We ran transition-state theory on rev-vdW-DF2//r2SCAN+rVV10 on the reaction Ru(tmm)(CO)3 → Ru(tmm)(CO)2* + CO (Ru(tmm)(CO)3 = tricarbonyl(trimethylenemethane)ruthenium) on amorphous HfO₂ with a surface F density of 6.7 nm⁻² (A = 1.19 nm², P = 10 Pa) (remark: this method missed its lab check on sticking probabilities; one patch of a glass that a learned potential made; the slab has a lower form) and found that its base-10 logarithm of the per-site net rate in s⁻¹ at 150 °C, assuming no competing reactions is -12.5, its base-10 logarithm of the per-site net rate in s⁻¹ at 250 °C, assuming no competing reactions is -10.3, its base-10 logarithm of the per-site net rate in s⁻¹ at 350 °C, assuming no competing reactions is -8.8 and its base-10 logarithm of the per-site net rate in s⁻¹ at 450 °C, assuming no competing reactions is -7.7.
When (1-ethyl-1,4-cyclohexadiene)(ethylbenzene)ruthenium adsorbed on dried amorphous SiO₂ with 1.4 × 10¹⁴ free OH/cm² and strained, exposed surface Si (1.45 nm² supercell) is calculated with optB88-vdW//r2SCAN+rVV10 (remark: not checked against measurements; a lower, reacted state exists; one patch of a glass that a learned potential made; the slab has a lower form), the molecular adsorption energy (negative if bound) is -1.23 eV.
When tricarbonyl(trimethylenemethane)ruthenium adsorbed on a full inhibitor layer of 1-octanethiol (bound by OctSH → C8H17S* + ½ H2; 5.6 per nm²) on clean TiN (100) facet (1.78 nm² supercell) is calculated with r2SCAN+rVV10 (remark: not checked against measurements), the molecular adsorption energy (negative if bound) is -0.31 eV.
We ran r2SCAN+rVV10 on the reaction [C4H9S]* + Hf(OtBu)4 → OtBu* + [C4H9S]Hf(OtBu)3 (Hf(OtBu)4 = tetrakis(tert-butoxo)hafnium) at a full inhibitor layer of butanethiol (bound by BuSH → C4H9S* + ½ H2; 6.1 per nm²) on clean tungsten (110) surface (1.48 nm² supercell) (remark: not checked against measurements; a surface atom is drawn up, over an unknown barrier; an inhibitor lifts off the surface, over an unknown barrier; from a constrained structure, not a true saddle) and found that its energy of the transition state with respect to the separated reactants is 8.36 eV and its activation barrier relative to the adsorbed state is 8.98 eV.
When the reaction [C5H14NSi]* + HfCp2Me2 → Me* + [C5H14NSi]Hf(C5H5)2Me* (HfCp2Me2 = bis(cyclopentadienyl)dimethylhafnium) at a full inhibitor layer of (dimethylamino)trimethylsilane (bound by SiMe3(NMe2) → SiC5H14N* + ½ H2; 1.9 per nm²) on clean ruthenium (0001) surface (A = 1.57 nm², P = 10 Pa) is calculated with transition-state theory on r2SCAN+rVV10 (remark: not checked against measurements; from a constrained structure, not a true saddle; with estimated vibrations), the log10 of the prefactor of the reaction from the adsorbed state in s⁻¹ at 250 °C is 10.6 and the base-10 logarithm of the unimolecular rate constant from the adsorbed state in s⁻¹ at 250 °C is 0.6.
When (2,4-dimethylpentadienyl)(ethylcyclopentadienyl)ruthenium adsorbed on a full inhibitor layer of aniline (bound by aniline → C6H6N* + ½ H2; 5.4 per nm²), less one molecule per cell, on clean copper (111) surface (1.48 nm² supercell) is calculated with rev-vdW-DF2//r2SCAN+rVV10 (remark: not checked against measurements), the molecular adsorption energy (negative if bound) is -0.56 eV.